{"formula": "Mo2RhAg", "sg": "Pmmm", "xc": "HSE", "mean atomic volume [Å3/atom]": 15.1}
{"formula": "Hf3TiC2N2", "sg": "P-6m2", "xc": "SG4", "electronic DOS in a window of about ±0.2 eV centered on the Fermi energy [states/eV per atom]": 0.303}
{"formula": "MgSc2GeO6", "sg": "R3, No. 146", "xc": "GGA-PBEsol", "remark": "doubtful", "hole conductivity effective mass (directional harmonic mean) [mₑ]": 2.393}
{"formula": "AlCu3", "sg": "P4/mmm, No. 123", "xc": "r²SCAN", "electrical resistivity at 300 K [μΩ cm]": 4.1}
{"formula": "Cd2SnSiN4", "sg": "I-4, No. 82", "xc": "LDA", "computed Eg^dir [eV]": 0.989}
{"formula": "Cs2PtCl2Br2", "sg": "Pmm2, No. 25", "xc": "r²SCAN", "E_f [eV/atom]": -1.54}
{"formula": "Sc3InN4", "sg": "I4/mmm", "case": "+1% uniaxial strain along [001]", "xc": "r²SCAN", "unit-cell parameter a [Å]": 4.536, "unit cell dimension c [Å]": 9.214, "calculated density [g/cm3]": 5.356, "mean nearest-neighbour (NN) spacing [Å]": 2.251, "distance from scandium to the closest atom in its first coordination shell [Å]": 2.221, "maximum first-shell bond length around scandium [Å]": 2.304}
{"formula": "La2Zn3InAl4", "sg": "Amm2, No. 38", "xc": "GGA-PBEsol", "bulk modulus [GPa]": 77}